| compound | space group | functional | result |
|---|---|---|---|
| CsReOF6 | P21/c | DFT (r2SCAN) | nearest-neighbour bond length d(Re–O) 1.68 Å; nearest-neighbour bond length d(Re–F) 1.90 Å; nearest-neighbour bond length d(Cs–F) 3.07 Å |
| PdCu3Zn6 | P21/m | DFT (r2SCAN) | nearest-neighbour bond length d(Cu–Zn) 2.51 Å; Zn–Zn nearest-neighbor distance 2.58 Å; nearest-neighbour bond length d(Pd–Zn) 2.61 Å |
| Sr2Au3 | Immm | DFT (r2SCAN) | Au–Au nearest-neighbor distance 2.86 Å; nearest-neighbour bond length d(Sr–Au) 3.17 Å |
| Ca2ZrSe4 | Pbam | r²SCAN+rVV10 | nearest-neighbour bond length d(Zr–Se) 2.66 Å; nearest-neighbour bond length d(Ca–Se) 2.90 Å |
| InSbTe2 | P4/mmm | r²SCAN+rVV10 | nearest-neighbour bond length d(In–Te) 3.11 Å; nearest-neighbour bond length d(Sb–Te) 3.11 Å |
| Mg2Ga13 | R-3m | DFT (r2SCAN) | Ga–Ga nearest-neighbor distance 2.56 Å; nearest-neighbour bond length d(Mg–Ga) 2.81 Å |
| CH3LaO7S | P43 | r²SCAN+rVV10 | nearest-neighbour bond length d(H–O) 0.97 Å; nearest-neighbour bond length d(H–C) 1.10 Å; nearest-neighbour bond length d(C–O) 1.25 Å; nearest-neighbour bond length d(S–O) 1.47 Å; nearest-neighbour bond length d(La–O) 2.42 Å |
| Hf3Ni4Bi2Sb2 | I-42m | DFT (r2SCAN) | nearest-neighbour bond length d(Hf–Ni) 2.54 Å; nearest-neighbour bond length d(Ni–Bi) 2.61 Å; nearest-neighbour bond length d(Ni–Sb) 2.64 Å |
| Sr2LuRuO6 | P21/c | DFT (r2SCAN) | nearest-neighbour bond length d(Ru–O) 1.95 Å; nearest-neighbour bond length d(Lu–O) 2.17 Å; nearest-neighbour bond length d(Sr–O) 2.54 Å |
| Ba4Sn9Bi3 | P63/mmc | DFT (r2SCAN) | Sn–Sn nearest-neighbor distance 3.00 Å; nearest-neighbour bond length d(Sn–Bi) 3.41 Å; nearest-neighbour bond length d(Ba–Sn) 3.60 Å; nearest-neighbour bond length d(Ba–Bi) 3.70 Å |
| Ra2HfSe2S2 | I4/mmm | r²SCAN+rVV10 | nearest-neighbour bond length d(Hf–S) 2.49 Å; nearest-neighbour bond length d(Hf–Se) 2.70 Å; nearest-neighbour bond length d(Ra–Se) 3.33 Å |
| KH2SeI | Pmma | r²SCAN+rVV10 | nearest-neighbour bond length d(H–Se) 1.48 Å; nearest-neighbour bond length d(H–I) 2.80 Å; nearest-neighbour bond length d(K–Se) 3.41 Å |
| Na3Pm2TmSe6 | C2/m | r²SCAN+rVV10 | nearest-neighbour bond length d(Tm–Se) 2.84 Å; nearest-neighbour bond length d(Pm–Se) 2.92 Å; nearest-neighbour bond length d(Na–Se) 2.98 Å |
| CaPbSiO5 | C2/c | DFT (r2SCAN) | nearest-neighbour bond length d(Si–O) 1.64 Å; nearest-neighbour bond length d(Pb–O) 2.04 Å; nearest-neighbour bond length d(Ca–O) 2.24 Å |
| La3ZrZn4 | P4/mmm | DFT (r2SCAN) | Zn–Zn nearest-neighbor distance 2.81 Å; nearest-neighbour bond length d(Zr–Zn) 2.91 Å; nearest-neighbour bond length d(La–Zn) 3.22 Å |
| Tl2MnCr2Se6 | C2/m | DFT (r2SCAN) | nearest-neighbour bond length d(Mn–Se) 2.52 Å; nearest-neighbour bond length d(Cr–Se) 2.54 Å; nearest-neighbour bond length d(Tl–Se) 3.22 Å |
| SrZnGa3 | I4mm | DFT (r2SCAN) | nearest-neighbour bond length d(Zn–Ga) 2.52 Å; nearest-neighbour bond length d(Sr–Ga) 3.29 Å |
| NbGe2 | P6422 | DFT (r2SCAN) | Ge–Ge nearest-neighbor distance 2.66 Å; nearest-neighbour bond length d(Nb–Ge) 2.69 Å |
| BaMgCu2 | P63/mmc | DFT (r2SCAN) | nearest-neighbour bond length d(Mg–Cu) 2.64 Å; nearest-neighbour bond length d(Ba–Cu) 3.12 Å |
| La2CuIrO6 | C2/m | r²SCAN+U | nearest-neighbour bond length d(Cu–O) 1.98 Å; nearest-neighbour bond length d(Ir–O) 1.98 Å; nearest-neighbour bond length d(La–O) 2.33 Å |
| Ni4CoO8 | C2/m | r²SCAN+U | nearest-neighbour bond length d(Ni–O) 1.86 Å; nearest-neighbour bond length d(Co–O) 1.88 Å |
| Au2InGaTe4 | I-42m | r²SCAN+rVV10 | nearest-neighbour bond length d(Ga–Te) 2.65 Å; nearest-neighbour bond length d(Au–Te) 2.71 Å; nearest-neighbour bond length d(In–Te) 2.84 Å |
| Ca2Ir4Ga3Al | P-4m2 | DFT (r2SCAN) | nearest-neighbour bond length d(Ir–Ga) 2.48 Å; nearest-neighbour bond length d(Ir–Al) 2.49 Å; nearest-neighbour bond length d(Ca–Ga) 3.18 Å |
| NaPuW2O8 | I-4 | r²SCAN+U | nearest-neighbour bond length d(W–O) 1.79 Å; nearest-neighbour bond length d(Pu–O) 2.44 Å; nearest-neighbour bond length d(Na–O) 2.49 Å |
| K3Pm3ThSe8 | R-3m | r²SCAN+rVV10 | nearest-neighbour bond length d(Th–Se) 2.92 Å; nearest-neighbour bond length d(Pm–Se) 2.95 Å; nearest-neighbour bond length d(K–Se) 3.30 Å |
| BaAgPuO5 | C2/c | DFT (r2SCAN) | nearest-neighbour bond length d(Pu–O) 1.87 Å; nearest-neighbour bond length d(Ag–O) 2.16 Å; nearest-neighbour bond length d(Ba–O) 2.66 Å |
| Ca8AuZn2 | Cm | DFT (r2SCAN) | nearest-neighbour bond length d(Ca–Zn) 3.02 Å; nearest-neighbour bond length d(Ca–Au) 3.07 Å |
| CrFeRh | P-6m2 | DFT (r2SCAN) | nearest-neighbour bond length d(Cr–Fe) 2.39 Å; Rh–Rh nearest-neighbor distance 2.62 Å |
| Y5IrAu2 | Pbam | DFT (r2SCAN) | nearest-neighbour bond length d(Y–Ir) 2.65 Å; nearest-neighbour bond length d(Y–Au) 2.96 Å |
| TaMnSi | Amm2 | DFT (r2SCAN) | nearest-neighbour bond length d(Mn–Si) 2.38 Å; nearest-neighbour bond length d(Ta–Si) 2.62 Å |
| NbIr4Zn3 | P4/mmm | DFT (r2SCAN) | nearest-neighbour bond length d(Ir–Zn) 2.62 Å; nearest-neighbour bond length d(Nb–Ir) 2.66 Å |
| Sc2MnNi3 | P63/mmc | DFT (r2SCAN) | Ni–Ni nearest-neighbor distance 2.43 Å; nearest-neighbour bond length d(Mn–Ni) 2.47 Å; nearest-neighbour bond length d(Sc–Ni) 2.84 Å |